Computed values

At the r2SCAN meta-GGA level, Cu3Ti8S16 (C2/m, No. 12) shows a partial DOS of Cu 3d states at E_F per eV and Cu atom of 0.16, a partial DOS of Ti 3d states at E_F per eV and Ti atom of 1.04 and a partial DOS of S 3p states at E_F per eV and S atom of 0.12.
According to HSE06 hybrid DFT, Na3Cd2TcO6 (C2/m, No. 12) has a calculated smallest direct gap of 1.71 eV.
According to r2SCAN meta-GGA, Ru2Ir (C2/m, No. 12) has a wavelength at the reflectance minimum of 660 nm and a reflectance at the dip of 64 %.
At the r2SCAN+rVV10 level, ordered LaSe0.25S0.75 (Cmmm, No. 65) shows a K_0 of 84 GPa.
According to r2SCAN meta-GGA, MnPdGe (P-62m, No. 189) has a Bader volume averaged over Mn sites of 12.1 Å3, a Bader volume averaged over Pd sites of 17.8 Å3 and a Bader volume averaged over Ge sites of 16.3 Å3.
At the r2SCAN meta-GGA level, MgHf2Cu2 (P4/mbm, No. 127) shows an electronic density of states at the Fermi level N(E_F) of 0.69 per eV per atom.
According to r2SCAN meta-GGA, Nb2RhPt (P4/mmm, No. 123) has an electronic density of states at the Fermi level N(E_F) of 0.71 per eV per atom.
According to r2SCAN meta-GGA, Sr12Pd6Bi (Im-3, No. 204) has an EFG V_zz (Pd) of 6.02 ×10²¹ V/m², an electric field gradient asymmetry η at the palladium nucleus of 0.88, an absolute value of eQV_zz/h at the palladium nucleus of 96.0 MHz, a frequency of the uppermost Pd NQR line of 25.9 MHz and an EFG V_zz (Bi) of 0.00 ×10²¹ V/m².
According to r2SCAN meta-GGA, Ba2Rh3 (Fdd2, No. 43) has an electronic density of states at the Fermi level N(E_F) of 0.91 per eV per atom.
According to r2SCAN meta-GGA, AgAl(SeO4)2 (P-3, No. 147) has an E_f of -1.15 eV/atom.
At the r2SCAN meta-GGA level, Nb5Cr4Mn (P4/mmm, No. 123) shows a spectral reflectance R(λ) at 450 nm of 60 %, a spectral reflectance R(λ) at 550 nm of 59 %, a spectral reflectance R(λ) at 633 nm of 57 % and a spectral reflectance R(λ) at 650 nm of 56 %.
According to r2SCAN+rVV10, K6FeS4 (P63mc) has a Bader volume averaged over K sites of 22.1 Å3, a Bader volume averaged over Fe sites of 13.6 Å3 and a Bader volume averaged over S sites of 38.8 Å3.